amorphous ternary oxide containing indium and zinc in a mole ratio of 1 to 2, O atom (bonded to 2 In and 2 Zn at 1.95 to 2.20 Å), sample 3, generated by quenching, no defect introduced | DFT (r2SCAN) (remark: such values missed their lab check; a learned potential made the glass) | ¹⁷O QCC (C_Q) 1.79 MHz | quadrupole asymmetry parameter η 0.56
amorphous In-Ga-Zn oxide (In:Ga:Zn = 3:2:1), O atom (bonded to 1 In and 2 Ga; 2.80 Å from the defect) at interstitial H (charge -1; as a hydroxyl; nearest metals Ga at 2.3 Å, Zn at 2.6 Å, In at 2.7 Å, Ga at 2.7 Å and Ga at 3.0 Å) | HSE06 on r²SCAN geometries (remark: such values missed their lab check; a learned potential made the glass; it may ionize in a larger cell; metals trap two of the electrons, and in HSE06 such forms are almost never as stable as charge +1) | ¹⁷O QCC (C_Q) 5.70 MHz